Computed values

Ba$_{2}$OP$_{2}$Sr$_{2}$ in #139, +2% biaxial strain in the (001) plane, other dimensions held / RS-DDH / calculated band gap: 1.49 eV
ScGe2NbO6 in Amm2 / PET-OMAD-S (machine-learned potential) / bulk modulus: 90 GPa
Mg3ZnSe4 in R-3m / PBEsol (remark: without LO-TO splitting) / top optical phonon: 327 cm⁻¹
LuZr2NbO8 in I-4 / r2SCAN / hole mass (harmonic mean over directions): 2.034 m_e
Al$_{4}$AsGaSb$_{4}$ in #160, -1.5% biaxial strain in the (0001) plane / r2SCAN / volume: 27.5 Å³ per atom
Zr2Pt2S2Te3Se3 in Cm / MS-PBEl (remark: doubtful: it includes the strain energy of another functional's geometry) / energy of formation: -0.71 eV per atom
ZrSeH2 in R3m / HSE06 / calculated smallest direct gap: 1.107 eV
double perovskite Ba$_{2}$MgO$_{6}$W in #225 / HSE06@PBE / calculated smallest direct gap: 4.772 eV